Within r²SCAN, Mn at the Σ3 (112)[1-10] symmetric tilt grain boundary in fcc Rh (one solute atom per 0.71 nm²) (remark: only its sign was checked against measurements) is found to have a free-surface minus interface segregation energy per solute atom (Rice-Wang, negative = embrittling), with the most stable site on either fracture surface of -0.35 eV and a Δ(2γ_int), solute at its most stable site on either fracture surface of -0.08 J m-2.
Within GGA-PBEsol, nitrogen at the coincidence-lattice interface between the (111) face of Rh and the (001) face of TiN (area per solute 1.00 nm², supercell with 16:11 surface cells, rotation angle 4.3°, in-plane strains in TiN of 2.4% and -0.8%) (remark: the same calculation in r2SCAN missed its lab check; an idealized interface, with no sites tried inside the TiN) is found to have a Rice-Wang embrittlement energy per solute atom, signed negative for embrittlers and positive for cohesion enhancers, solute ending up on the TiN fracture surface of 0.17 eV.
silicon at the coincidence-lattice interface between the (111) face of Cu and the (0001) face of Ru (1 solute per 0.72 nm², 13:12 surface unit cell match, twist angle 16.1°, Ru strain -2.7% and -2.7%) was studied in r²SCAN (remark: this method missed its lab check; an idealized interface, with no sites tried inside the Ru; the conductor would break within itself first), where its change in ideal work of separation per segregant atom, Rice-Wang thermodynamic model, segregant on the Ru fracture surface (negative if embrittling) equals 0.12 eV and its work of separation with solute minus that without, per area (solute on the Ru side of the fracture) equals 0.03 J m-2.
Ag at the Σ17 (530)[001] STGB in bcc Mo (0.87 nm² per solute atom) was studied in RPBE (remark: only its sign in r2SCAN was checked against measurements), where its free-surface minus interface segregation energy per solute atom (Rice-Wang, negative = embrittling), with the most stable site on either fracture surface equals -1.78 eV.
Ag at the Cu(111)‖3C-SiC(111) coincidence interface, SiC being Si-terminated (area per solute 0.72 nm², supercell with 13:9 surface cells, rotation angle 13.9°, in-plane strains in SiC of -1.4% and -1.4%) was studied in r²SCAN (remark: this method missed its lab check; an idealized interface, with no sites tried inside the SiC; the conductor would break within itself first), where its change in ideal work of separation per segregant atom, Rice-Wang thermodynamic model, segregant on the Cu fracture surface (negative if embrittling) equals -0.49 eV and its work of separation with solute minus that without, per area (solute on the Cu side of the fracture) equals -0.11 J m-2.
Al substituting for Ti at the coincidence interface of C54 TiSi2(001) with Ta-terminated WC-type TaN(0001) (one solute per 1.38 nm² of interface, 7:19 surface-cell match, rotation angle 4.2°, TaN under -1.2% and -1.8% in-plane strain, a shortest, c longest) was studied in RPBE (remark: the same calculation in r2SCAN missed its lab check; an idealized interface, with no sites tried inside the TaN; the conductor would break within itself first), where its Rice-Wang embrittlement energy per solute atom, signed negative for embrittlers and positive for cohesion enhancers, solute ending up on the TiSi₂ fracture surface equals -0.21 eV.
Within r²SCAN, Cl substituting for Si at the coincidence interface of Si-terminated CoSi2(111) with bcc Ta(110) (1 solute per 1.22 nm², 5:8 surface unit cell match, twist angle 24.7°, Ta strain 0.5% and -1.5%) (remark: this method missed its lab check; an idealized interface, with no sites tried inside the Ta; the conductor would break within itself first) is found to have a change in ideal work of separation per segregant atom, Rice-Wang thermodynamic model, segregant on the Ta fracture surface (negative if embrittling) of -3.88 eV and a work of separation with solute minus that without, per area (solute on the Ta side of the fracture) of -0.51 J m-2.
Within RPBE, P substituting for Al at the coincidence interface of NiAl(110) with Ru(0001) (one solute atom per 0.93 nm², matched at 8:15 surface cells, rotated by 30°, Ru strained by -0.2% and -2.2%) (remark: the same calculation in r2SCAN missed its lab check; an idealized interface, with no sites tried inside the Ru; the conductor would break within itself first) is found to have a change in ideal work of separation per segregant atom, Rice-Wang thermodynamic model, segregant on the Ru fracture surface (negative if embrittling) of -0.36 eV.
aluminum impurity at the CSL Σ3 (112)[1-10] symmetric tilt boundary in face-centred cubic iridium (0.72 nm² per solute atom) was studied in GGA-PBEsol (remark: only its sign in r2SCAN was checked against measurements), where its Rice-Wang strengthening energy per solute atom (positive = strengthening, negative = embrittling), solute left at its as-cleaved site equals -0.46 eV.
B in an interstitial site at the commensurate B20 CoSi(001)/TiN(111) interface with Ti termination on the TiN side (area per solute 1.15 nm², supercell with 6:15 surface cells, rotation angle 0°, in-plane strains in TiN of 1.5% and -2.4%) was studied in GGA-PBEsol (remark: the same calculation in r2SCAN missed its lab check; an idealized interface, with no sites tried inside the TiN; the interface was relaxed in a higher electronic state; the conductor would break within itself first), where its Rice-Wang embrittlement energy per solute atom, signed negative for embrittlers and positive for cohesion enhancers, solute ending up on the TiN fracture surface equals 0.83 eV.
Within r²SCAN, interstitial C at the coincidence interface of RuAl(110) with Si-terminated 3C-SiC(111) (one solute atom per 1.64 nm², matched at 13:20 surface cells, rotated by 16.1°, SiC strained by 0.8% and -1.3%) (remark: this method missed its lab check; an idealized interface, with no sites tried inside the SiC; the host has moments that may be an artifact) is found to have a Rice-Wang embrittlement energy per solute atom, signed negative for embrittlers and positive for cohesion enhancers, solute ending up on the RuAl fracture surface of -0.87 eV and a change in ideal work of separation per unit area on solute segregation, solute remaining on the RuAl surface of -0.09 J m-2.
Mn substituting for Al at the (101)[010] symmetric tilt grain boundary in θ-CuAl2 (one solute atom per 0.92 nm²) was studied in r²SCAN (remark: not checked against measurements; a lower structure of the clean boundary exists), where its free-surface minus interface segregation energy per solute atom (Rice-Wang, negative = embrittling), with the most stable site on either fracture surface equals 0.17 eV, its Δ(2γ_int), solute at its most stable site on either fracture surface equals 0.03 J m-2 and its solute segregation energy to the free surface of CuAl₂, substitutional bulk reference, most favourable site on either fracture surface (negative favours segregation) equals 0.04 eV.
Co at the Σ13 (510)[001] symmetric tilt grain boundary in fcc Cu (one solute atom per 0.98 nm²) was studied in RPBE (remark: only its sign in r2SCAN was checked against measurements), where its Rice-Wang strengthening energy per solute atom (positive = strengthening, negative = embrittling), solute left at its as-cleaved site equals 0.20 eV.
Within GGA-PBEsol, Al substituting on the Si site at the (211) twin interface in C11b-type MoSi₂ (0.85 nm² per solute atom) (remark: not checked against measurements) is found to have a Rice-Wang strengthening energy per solute atom (positive = strengthening, negative = embrittling), solute left at its as-cleaved site of 0.60 eV.
Within GGA-PBEsol, interstitial B at the Σ5 (310)[001] symmetric tilt grain boundary in NiAl with the CsCl structure (0.78 nm² per solute atom) (remark: not checked against measurements) is found to have a free-surface minus interface segregation energy per solute atom (Rice-Wang, negative = embrittling), with the most stable site on either fracture surface of 0.31 eV.
an atom of sulfur replacing aluminum at the coincidence interface joining the (110) face of RuAl to the (0001) face of titanium (1 solute per 1.26 nm², 10:18 surface unit cell match, twist angle 5.3°, Ti strain -2.2% and -4.2%) was studied in GGA-PBEsol (remark: the same calculation in r2SCAN missed its lab check; an idealized interface, with no sites tried inside the Ti; the conductor would break within itself first), where its Rice-Wang embrittlement energy per solute atom, signed negative for embrittlers and positive for cohesion enhancers, solute ending up on the RuAl fracture surface equals -0.89 eV.
Within RPBE, S on the Si site at the (114)[1-10] symmetric tilt grain boundary in C11b WSi₂ (0.82 nm² per solute atom) (remark: not checked against measurements) is found to have a Rice-Wang strengthening energy per solute atom (positive = strengthening, negative = embrittling), solute left at its as-cleaved site of -1.26 eV.
Within r²SCAN, Ag at the Cu(111)/TiN(111) coincidence interface with Ti-terminated TiN (area per solute 0.66 nm², supercell with 4:3 surface cells, rotation angle 30°, in-plane strains in TiN of -2.4% and -2.4%) (remark: this method missed its lab check; an idealized interface, with no sites tried inside the TiN; the conductor would break within itself first) is found to have a change in ideal work of separation per segregant atom, Rice-Wang thermodynamic model, segregant on the Cu fracture surface (negative if embrittling) of -0.55 eV and a work of separation with solute minus that without, per area (solute on the Cu side of the fracture) of -0.13 J m-2.
Co solute atom at the Σ9 (114) symmetric tilt grain boundary about the [1-10] axis in body-centred cubic W (0.85 nm² per solute atom) was studied in RPBE (remark: only its sign in r2SCAN was checked against measurements), where its Rice-Wang strengthening energy per solute atom (positive = strengthening, negative = embrittling), solute left at its as-cleaved site equals -0.20 eV.
boron at the coincidence-lattice interface of molybdenum (110) with the (0001) face of β-phase Si₃N₄ (area per solute 1.05 nm², supercell with 15:2 surface cells, rotation angle 19.5°, in-plane strains in Si₃N₄ of 3.6% and 1.5%) was studied in RPBE (remark: the same calculation in r2SCAN missed its lab check; an idealized interface, with no sites tried inside the Si3N4; the fracture surfaces are metastable), where its change in ideal work of separation per segregant atom, Rice-Wang thermodynamic model, segregant on the Mo fracture surface (negative if embrittling) equals -0.10 eV.
Within RPBE, C on the Si site at the (101) twin boundary in C54 TiSi₂ (one impurity atom per 0.80 nm², a being the shortest cell edge and c the longest) (remark: not checked against measurements) is found to have a free-surface minus interface segregation energy per solute atom (Rice-Wang, negative = embrittling), with the most stable site on either fracture surface of -1.01 eV.
Within RPBE, Sn at the Mo(110)/α-quartz SiO₂(0001) coincidence interface with O-terminated SiO₂ (area per solute 1.19 nm², supercell with 17:6 surface cells, rotation angle 4.7°, in-plane strains in SiO₂ of -0.9% and -4.3%) (remark: the same calculation in r2SCAN missed its lab check; an idealized interface, with no sites tried inside the SiO2; the partner has distorted; the conductor would break within itself first; the fracture surfaces are metastable; the bare oxygen-rich face may have a lower form) is found to have a change in ideal work of separation per segregant atom, Rice-Wang thermodynamic model, segregant on the Mo fracture surface (negative if embrittling) of -3.16 eV.
Within GGA-PBEsol, B-for-Si substitution at the Σ5 (310)[001] STGB of fluorite CoSi₂ (0.89 nm² per solute atom) (remark: not checked against measurements; the fracture surfaces are metastable) is found to have a Rice-Wang strengthening energy per solute atom (positive = strengthening, negative = embrittling), solute left at its as-cleaved site of 0.97 eV.
interstitial H at the coincidence interface of NiAl(110) with bcc Ta(110) (1 solute per 0.70 nm², 2:3 surface unit cell match, twist angle 0°, Ta strain 0.1% and 0.1%) was studied in RPBE (remark: the same calculation in r2SCAN missed its lab check; an idealized interface, with no sites tried inside the Ta; the conductor would break within itself first), where its Rice-Wang embrittlement energy per solute atom, signed negative for embrittlers and positive for cohesion enhancers, solute ending up on the NiAl fracture surface equals -0.07 eV.